Relaxed structures from a DFT study of La on Hf's site next to interstitial H in HfSiO4 (I41/amd)

They can include metastable forms, forms that only their symmetry keeps from distorting, and reference structures, such as a clean host or a free molecule. Many lattices were held, and may come from another functional. Learned potentials proposed many of the starting structures, and made any amorphous part.

A supercell with the defect (1 H, 29 Hf, 1 La, 120 O and 30 Si atoms, charge +1, net moment 1 μB), relaxed in HSE06:
181
Lattice="9.8718 3.2906 8.9562 3.2906 -9.8718 -8.9562 -3.2906 9.8718 -8.9562" pbc="T T T"
O -0.016 0.425 -16.814
Si -0.026 1.651 -15.754
O 1.212 -1.682 -15.276
O 1.285 1.659 -14.795
O 3.297 -0.417 -13.805
O -0.366 3.871 -13.215
Si 3.281 -1.622 -12.698
La 0.125 1.548 -12.665
O 2.509 1.701 -12.384
O 2.06 -4.951 -12.286
O 4.847 1.379 -11.892
O 2.076 -1.633 -11.605
O 4.495 -1.614 -11.614
Si 3.274 -4.936 -11.214
Si 3.431 1.609 -11.085
Hf -0.021 4.991 -11.108
O 6.557 0.461 -10.773
O 6.679 2.889 -10.774
O 0.043 0.35 -10.59
O 0.019 2.929 -10.645
O 3.283 -6.148 -10.14
O 3.28 -3.726 -10.127
O 3.332 2.852 -10.071
O 3.222 0.414 -10.041
Hf 3.276 -8.228 -9.733
Hf 3.278 -1.66 -9.692
Si 6.583 1.708 -9.679
Hf 3.292 4.933 -9.691
Si 0.003 1.656 -9.634
O 1.222 -1.723 -9.27
O 5.359 -1.635 -9.304
O 5.358 4.93 -9.298
O -1.217 4.979 -9.264
O 1.214 4.99 -9.276
O 5.356 -4.935 -8.619
O 7.8 1.629 -8.624
O 1.215 1.682 -8.551
O 5.358 1.666 -8.628
O -1.209 8.235 -8.62
Hf 3.279 -4.933 -8.26
Si 6.567 -1.635 -8.215
Hf 3.273 1.651 -8.154
Si 0.003 4.949 -8.188
Si 6.57 4.943 -8.207
O 3.267 -6.991 -7.854
O 3.338 -2.856 -7.803
O 3.293 -0.427 -7.782
O 3.279 3.736 -7.788
O 3.294 6.158 -7.801
O 6.572 -2.856 -7.141
O 6.57 -0.429 -7.131
O 0.005 3.731 -7.121
O 6.553 3.713 -7.145
O 0 6.158 -7.108
O 6.541 6.16 -7.129
Hf 6.594 -4.92 -6.738
Si 3.315 -1.641 -6.719
Hf 6.587 1.639 -6.712
Hf -0.009 1.651 -6.699
Si 3.284 4.951 -6.713
Hf 0.004 8.217 -6.718
O 2.064 -4.78 -6.372
O 4.508 -4.95 -6.289
O 2.077 1.649 -6.279
O 8.661 1.596 -6.325
O 4.507 1.651 -6.298
O 2.082 8.232 -6.299
O 4.514 8.214 -6.29
O 8.602 4.94 -5.775
O 8.645 -1.703 -5.651
O 2.099 -1.656 -5.641
O 4.521 -1.632 -5.633
O 2.066 4.949 -5.638
O 4.496 4.953 -5.632
Hf 6.575 -8.226 -5.401
Si 3.265 -4.733 -5.306
Hf 6.589 -1.654 -5.221
Si 9.869 1.504 -5.242
Si 3.297 1.66 -5.216
Hf -0.015 4.939 -5.223
Hf 6.569 4.911 -5.228
Si 3.294 8.234 -5.219
O 6.632 -6.166 -4.87
O 6.558 -3.74 -4.813
O -0.005 0.423 -4.811
O 6.598 0.423 -4.815
O 6.59 2.846 -4.823
O -0.009 2.856 -4.816
O -0.013 7.025 -4.809
O 6.719 7.036 -4.794
H 8.55 6.942 -4.391
O 9.871 0.282 -4.191
O 9.847 -3.762 -4.137
O 3.349 -3.65 -4.132
O 3.3 0.448 -4.139
O 9.855 2.634 -4.1
O 3.29 2.872 -4.142
O 3.271 7.021 -4.137
O 3.334 9.445 -4.136
Si 6.557 -4.976 -3.754
Hf 9.861 -1.704 -3.735
Hf 3.32 -1.597 -3.721
Si -0.008 1.643 -3.737
Si 6.592 1.636 -3.733
Hf 3.26 4.939 -3.742
Si 6.572 8.26 -3.715
O 7.674 4.949 -3.358
O 1.254 -1.652 -3.323
O 7.79 -1.669 -3.322
O 5.374 -1.632 -3.316
O 1.194 4.947 -3.335
O 5.286 4.947 -3.305
O 5.301 -5.036 -2.714
O 7.756 -4.977 -2.651
O 1.208 1.645 -2.665
O 5.37 1.649 -2.667
O 5.351 8.218 -2.655
O 7.791 1.622 -2.634
O 7.784 8.274 -2.621
Hf 3.291 1.663 -2.255
Hf 9.858 -4.935 -2.238
Si 6.584 -1.653 -2.236
Hf 9.868 1.593 -2.215
Si 6.513 4.939 -2.243
Hf 3.268 8.186 -2.248
O 9.847 -2.881 -1.824
O 3.302 -2.838 -1.811
O 9.859 -0.459 -1.834
O 3.301 -0.415 -1.822
O 3.261 3.727 -1.829
O 3.25 6.155 -1.826
O 6.566 -2.88 -1.171
O 6.561 3.725 -1.156
O 6.558 6.154 -1.161
O 6.591 10.299 -1.153
O 6.582 -0.445 -1.148
Si 9.854 -1.662 -0.751
Hf 6.583 1.642 -0.755
Si 3.298 -1.621 -0.736
Si 3.272 4.937 -0.75
Hf 6.567 8.22 -0.729
O 4.509 1.649 -0.385
O 2.068 1.651 -0.363
O 4.483 8.252 -0.354
O 11.073 -4.916 -0.335
O 8.645 1.606 -0.312
O 11.071 -1.66 0.319
O 4.509 -1.65 0.342
O 8.645 -1.644 0.336
O 4.493 4.955 0.32
O 8.645 4.946 0.38
Si 3.298 1.648 0.683
Si 9.871 1.637 0.749
Hf 6.575 4.929 0.739
Hf 6.589 11.509 0.741
Hf 6.574 -1.646 0.75
O 6.571 7.002 1.138
O 6.555 0.426 1.176
O 6.555 2.852 1.164
O 6.567 9.423 1.161
O 3.335 0.428 1.76
O 9.861 0.433 1.841
O 3.338 2.869 1.756
O 9.894 2.857 1.823
Hf 9.855 -1.635 2.218
Si 6.573 1.644 2.245
Si 6.574 8.2 2.235
O 5.363 4.938 2.633
O 7.787 4.919 2.662
O 7.815 1.655 3.302
O 7.793 8.172 3.303
O 5.379 1.644 3.375
Hf 9.917 1.649 3.71
Si 6.566 4.915 3.724
O 9.86 -0.417 4.148
O 6.559 3.698 4.804
Hf 6.736 1.659 5.19
O 8.718 1.624 5.631
O 8.646 4.931 6.296
Si 9.926 1.637 6.722
O 9.89 2.856 7.78
